DFT results

formula & case & method & remark & +3/-1 CTL referenced to the VBM of amorphous HfO₂ [eV] \\
\hline
V_O–N complex near the a-HfO₂/a-SiO₂ interface & in the amorphous HfO₂, 2.0 Å away from interface 1 & HSE06 & one site in one model; includes a wider rearrangement of the stack; this method missed its lab check & 1.53 \\